DFT results

InAlP2 [P-4m2], -1.5% biaxial strain in the (100) plane
functional: r2SCAN
static ε_r: 11

TaPt3Zn2 [P4/mmm]
functional: r2SCAN
calculated band gap: 0.0 eV